| Compound | Space group | System | Functional | Result |
|---|---|---|---|---|
| Ge2TeBr2 | #166 | temperature: 600, doping: 20 | r2SCAN with spin-orbit coupling | n-type conductivity mass at 600 K and a doping level of 10²⁰ cm⁻³ 0.60 m_e; (S²σ)_max for electron doping (CRTA, τ = 10 fs, T = 600 K) 27.3 μW/(cm K²); doping-optimised n-type power factor along the most favourable axis at 600 K for a 10 fs scattering time 35.1 μW/(cm K²); hole m*_cond at p = 10²⁰ cm⁻³ and 600 K 0.82 m_e; (S²σ)_max for hole doping (CRTA, τ = 10 fs, T = 600 K) 13.2 μW/(cm K²); (S²σ)_max for hole doping along the highest-PF axis (CRTA, τ = 10 fs, T = 600 K) 23.9 μW/(cm K²) |
| Janus SnSeS | P3m1 | temperature: 600, doping: 20 | DFT-r2SCAN | n-type conductivity mass at 600 K and a doping level of 10²⁰ cm⁻³ 0.46 m_e; N_v*K* for electrons (n = 10²⁰ cm⁻³, T = 600 K) 6.0; doping-optimised n-type power factor along the most favourable axis at 600 K for a 10 fs scattering time 61.5 μW/(cm K²); hole m*_cond at p = 10²⁰ cm⁻³ and 600 K 1.52 m_e; Fermi surface complexity factor at 600 K for a hole concentration of 10²⁰ cm⁻³ 2.6; (S²σ)_max for hole doping along the highest-PF axis (CRTA, τ = 10 fs, T = 600 K) 40.9 μW/(cm K²) |
| LiBaP | P63/mmc | temperature: 600, doping: 20 | DFT-r2SCAN | n-type conductivity mass at 600 K and a doping level of 10²⁰ cm⁻³ 0.51 m_e; N_v*K* for electrons (n = 10²⁰ cm⁻³, T = 600 K) 5.0; doping-optimised n-type power factor along the most favourable axis at 600 K for a 10 fs scattering time 48.2 μW/(cm K²); hole m*_cond at p = 10²⁰ cm⁻³ and 600 K 0.77 m_e; Fermi surface complexity factor at 600 K for a hole concentration of 10²⁰ cm⁻³ 2.0; (S²σ)_max for hole doping along the highest-PF axis (CRTA, τ = 10 fs, T = 600 K) 28.2 μW/(cm K²) |